| Formula | Space group | Case | Method | Computed bandgap energy [eV] | lab value |
|---|---|---|---|---|---|
| Ba2Zn2SiGe | P-6m2 | on the lattice of Ba2Zn2SiSn | DFT (LDA) | 0.00 | - |
| In2Ga2N3As | Pmm2, orthorhombic | +2.4% biaxial strain in the (010) plane | HSE03 | 0.00 | - |
| Ga7P5As2 | R3m, rhombohedral | on the lattice of In7P5As2 | DFT-HSE06 | 0.18 | - |
| SrScPO | Pmc21, orthorhombic | - | DFT-HSE06 | 2.23 | - |
| Sr2ZnIn3 | Cm, monoclinic | - | DFT-HSE06 | 0.00 | - |
| ScBr2I | C2/m, monoclinic | - | sX-LDA | 3.23 | - |
| CsRbLiRhBr6 | P3m1, trigonal | +3% biaxial strain in the (11-20) plane, other dimensions held | AM05 | 1.48 | - |
| In3GaSe2S2 | R3m, rhombohedral | - | HSE06+D3(BJ) | 1.49 | - |
| MgYPt2 | P4/mmm, tetragonal | - | HSEsol+SOC | 0.00 | - |
| Na2WOCl5 | I4mm | - | DFT-HSE06 | 0.00 | - |
| MgZnIn4O8 | F-43m, cubic | -2.25% uniaxial strain along [111] | r2SCANh+SOC | 3.05 | - |
| B4 MgSe | - | - | DFT (LDA) | 2.53 | MgSe (zinc blende, F-43m): band gap 4.05 eV (300 K) |
| C2Cl4S2 | P21/c, monoclinic | - | GW (G0W0@HSE06) | 5.92 | - |
| RuNi2Cu | P-6m2, hexagonal | -0.5% biaxial strain in the (11-20) plane | r2SCAN+rVV10 | 0.00 | - |
| Na6OPo2 | P-3m1, trigonal | - | DD-r2SCANH | 2.10 | - |
| Ag3SbS2Se2 | C2, monoclinic | - | TPSSh | 0.66 | - |
| Mg2SiO4 | P-3m1, trigonal | +1.5% biaxial strain in the (0001) plane, other dimensions held | GW (G0W0@r2SCAN) | 7.64 | unstrained Mg2SiO4 (forsterite, Pnma): optical gap 7.5 eV (single crystal, onset of absorption, possibly excitonic, band gap may be higher, optical transmission) |
| CuAu-type CuInSe2 | - | +3% biaxial strain in the (001) plane, other dimensions held | DFT-PBEsol | 0.00 | unstrained CuInSe2 (chalcopyrite, I-42d): band gap 1.02 eV |
| BaMg2O3 | Immm, orthorhombic | - | evGW0@PBEsol | 5.20 | - |
| ZrIr2Zn | Fm-3m, cubic | - | HSEsol | 0.00 | - |
| GaAlN2 | P-4m2 | +1.6% biaxial strain in the (001) plane, other dimensions held | DFT-HSE06 | 3.87 | - |
| Ca2Zn4B4ON | Cmmm | - | DFT-HSE06 | 0.00 | - |
| YAgTiS4 | Imma | on the lattice of YAgHfS4 | GW (G0W0@r2SCAN) | 1.17 | - |
| Al4CO4 | Cmc21, orthorhombic | - | DFT (LDA) | 3.80 | - |